According to r2SCAN+rVV10, polar orthorhombic (Pca21) HfO2 (monodomain (101) film at a biaxial strain of -3%, Voigt axes set with 1 on the long axis and 3 on the polarization vector counted from the fluorite structure) (remark: not checked against measurements) has a piezoelectric constant e33 of -1.86 C/m², a piezoelectric constant e31 of -1.46 C/m², a piezoelectric constant e32 of -2.00 C/m², a piezoelectric constant e15 of -0.24 C/m² and a piezoelectric constant e24 of 0.64 C/m².

According to PBE0-D3(BJ)//ωB97X-D3(BJ), the gas-phase dissociative electron attachment e⁻ + RhCp(PH3) → RhCp⁻ + PH3 (remark: not checked against measurements; a ground state's spin is unsure) has a thermochemical threshold energy at 0 K of 0.98 eV.

According to rev-vdW-DF2//r2SCAN+rVV10, the ligand transfer O* + NbF5 → O-NbF4* + F*, which hands F to a top Cu atom (originally bonded to 1 O) on bare Cu2O(111) (1.24 nm² cell) (remark: not checked against measurements; a ligand has nearly transferred in the adsorbed state; a surface atom is also pulled from its site; an electron probably moves on adsorption; its electronic state is in doubt; other bonds change too; the surface has already gained unpaired spins) has an adsorption energy before reaction (negative if bound) of -1.47 eV.

According to r2SCAN+rVV10//rev-vdW-DF2, the (112) face of MoSi2 in I4/mmm (outer planes as cut: Mo/Si/Si/Mo at depths of 0.0/0.6/1.3/2.0 Å, axes: 3.2 × 3.2 × 7.9 Å) (remark: not checked against measurements) has a surface energy (at mid-range chemical potentials) of 3.49 J/m2.

According to rev-vdW-DF2, the reaction AlH2(acac)* → AlH(acac)* + H* on Cu(111) (acac: acetylacetonate) (remark: the saddle is mainly another motion than the bond's breaking; further bonds break past the saddle) has a Al-H distance in the transition state (breaking bond) of 2.14 Å, a magnitude of the transition state's imaginary frequency (rigid slab) of 450 cm-1, a net Bader charge on the adsorbate in the transition state of 0.40 e and a zero-point correction to the forward barrier of -0.08 eV.

According to rev-vdW-DF2//r2SCAN+rVV10, the reaction Ru(tmm)(CO)3 → C7H5O3Ru* + H* (by C-H scission; Ru(tmm)(CO)3 = tricarbonyl(trimethylenemethane)ruthenium) at a full inhibitor layer of pyridine (bound by pyridine → C5H4N* + ½ H2; 4.6 per nm²) on bare Mo(110) (1.54 nm² cell) (remark: not checked against measurements) has a transition-state energy (relative to the separated reactants) of 2.13 eV, an activation barrier (from the adsorbed state) of 2.54 eV, a shift of the transition-state energy by the inhibitor (inhibited less uninhibited surface, each at its best site) of 6.73 eV and a reaction energy (from the separated reactants to the adsorbed products) of 1.00 eV.

According to ωB97X-D3(BJ), gaseous MgEtCl⁺ (doublet, cation of: chloro(ethyl)magnesium) has a Mg-C distance (center to ligand) of 2.272 Å, a Mg-Cl distance of 2.122 Å and a C-Mg-Cl angle of 174 degrees.

According to r2SCAN+rVV10//rev-vdW-DF2, H2 adsorbed on Ru(10-15) precovered with 11.8 O per nm² (1.35 nm² cell) (remark: the same calculation in rev-vdW-DF2 missed its lab check on clean surfaces; the search may have missed a lower arrangement of the layer) has an adsorption energy (negative if bound) of -0.56 eV.

At the DFT-r2SCAN level, an In atom (bonded to 5 O; to 6 O without the defect; 3.55 Å from the defect) at interstitial H (charge -1; as H on metal; nearest metals In at 1.8 Å, Ga at 2.7 Å, In at 2.8 Å, Ga at 2.9 Å and Ga at 3.1 Å) in amorphous In-Ga oxide (In:Ga = 1:1) (remark: not checked against measurements; a learned potential made the glass; usually not the lowest form at this charge; without the cell's charged background, about 0.2 eV higher per unit of positive charge; with the core hole its sign may differ) shows an initial-state In 1s binding-energy shift (relative to its element's mean in the defect-free film) of -0.17 eV and an initial-state In 1s binding-energy shift (relative to the same atom without the defect) of 0.04 eV.

At the ωB97X-D3(BJ) level, gaseous Ni(CO)3(CNMe)⁻ (doublet, anion of: tricarbonyl(methyl isocyanide)nickel) (remark: the ion is at best metastable) shows a shortest Ni-C distance (center to ligand) of 1.787 Å, a longest Ni-C distance (center to ligand) of 2.016 Å, a smallest C-Ni-C angle of 101 degrees and a largest C-Ni-C angle of 115 degrees.

At the LAK level, CsCl-type LaIn in Pm-3m (r2SCAN structure) (remark: the lattice has imaginary phonons at 295 K in one or more functionals) shows a mean Fermi velocity of 7.03 ×10⁵ m/s.

At the ωB97X-D3(BJ) level, gaseous Co(CO)(NO)(PF3)⁻ (doublet, anion of: carbonyl(nitrosyl)(trifluorophosphine)cobalt) shows a zero-point energy of 0.684 eV.